[DFT-r2SCAN] CsRb2CaF5 in Immm: mean Bader atomic volume of cesium = 36.6 Å3, mean Bader atomic volume of rubidium = 26.1 Å3, mean Bader atomic volume of calcium = 11.2 Å3, mean Bader atomic volume of fluorine = 17.3 Å3
[r2SCAN+rVV10] tetragonal WAg2S4 in I-42m: cell volume per atom = 23.9 Å³ per atom
[DFT-HSE06] rhombohedral ZnHgO2 in R-3m: calculated bandgap = 2.23 eV
[DFT-r2SCAN] monoclinic Am3Cs2O6 in C2/m: cell volume per atom = 21.1 Å³ per atom
[DFT-r2SCAN] orthorhombic Sn2Pt2NbY in Pmn2_1: second-order elastic constant C44 = 63.7 GPa, second-order elastic constant C55 = 67.7 GPa, second-order elastic constant C66 = 54.8 GPa
[DFT-r2SCAN] Ca3Cu7Ga2 in R-3m: plasma frequency = 3.78 eV, root-mean-square Fermi velocity = 4.73 ×10⁵ m/s, ρ·λ = 18.3 ×10⁻¹⁶ Ω m², minimum plasma frequency = 3.74 eV, Drude plasma energy (maximum over directions) = 3.85 eV, resistivity scaling figure of merit ρλ for the best axis = 17.5 ×10⁻¹⁶ Ω m²
[DFT-r2SCAN] TiCo2B4 in Immm: cell volume per atom = 8.0 Å³ per atom
[DFT-HSE06] orthorhombic InMnF3 in Ama2: calculated minimum direct band gap = 3.33 eV
[DFT-HSE06] Gd2RuO6 in C2/c: calculated bandgap = 2.22 eV
[DFT-r2SCAN] hexagonal AlZr5 in P-62m: ε2^inter(3 eV) = 17, ε2^inter(5 eV) = 7.6
[r2SCAN+U] monoclinic V3Si2O8 in Pc: modulus of rigidity (G) = 98.8 GPa, modulus of elasticity = 252 GPa, lateral contraction ratio ν = 0.27, mass density = 4.25 g cm⁻³, K = 185 GPa, universal elastic anisotropy index = 0.12
[DFT-r2SCAN] rhombohedral Sn2Mg in R-3m: bulk resistivity times mean free path along the axis where the product is largest = 25.0 ×10⁻¹⁶ Ω m²
[DFT-r2SCAN] monoclinic Cu3P2O8 in P2_1/c: CBM effective mass = 12.00 m_e
[r2SCAN+rVV10] orthorhombic Ge2SeS in Pmc2_1: density of states effective mass of holes = 1.8 m_e, valence-band effective DOS at 300 K = 5.9e+19 cm⁻³, valence-band separation Ev1 − Ev2 = 0.26 eV
[r2SCAN+rVV10] monoclinic Y3Ba2S6 in C2/m: width of the hyperbolic region = 0.00 eV, mean interband ε″ (800–2500 nm) = 0.28
[DFT-r2SCAN] tetragonal Sn2InAgBa in I4mm: mean Bader atomic volume of barium = 29.1 Å3, mean Bader atomic volume of silver = 25.3 Å3, mean Bader atomic volume of indium = 28.2 Å3, mean Bader atomic volume of tin = 30.5 Å3
[DFT-r2SCAN] monoclinic Mo3Gd2O12 in C2/c: second-order elastic constant C46 = 1.1 GPa
[DFT-r2SCAN] Ti7Bi in I4/mmm: K0 = 107 GPa
[DFT-r2SCAN] cubic RuCaRa2O6 in Fm-3m: wavelength of the dip in R(λ) = 480 nm, reflectance at the dip = 21 %
[DFT-r2SCAN] monoclinic Sn3NiSr3 in C2/m, Sn-119 Moessbauer spectrometry: mean IS (vs. CaSnO3 or SnO2) = 1.98 mm/s
[DFT-r2SCAN] cubic Mo4GaTe4S4 in F-43m: CBM effective mass = 9.40 m_e
[r2SCAN shifted to the HSE06 gap] Cs4YF7 in C2/m: long-wavelength refractive index = 1.47, ε_inf = 2.15, refractive index n (λ = 589 nm) = 1.48, optical anisotropy Δn in the long-wavelength limit = 0.012, optical birefringence at 589 nm = 0.013, Abbe number = 78
[DFT-r2SCAN] tetragonal InRh5La2B2 in P4/mbm: bulk resistivity times mean free path along the axis where the product is largest = 22.1 ×10⁻¹⁶ Ω m²
[DFT-r2SCAN] LaPtAl11 in C2/m: reflectivity (450 nm) = 74 %, reflectivity (550 nm) = 77 %, reflectivity (633 nm) = 78 %, reflectivity (650 nm) = 78 %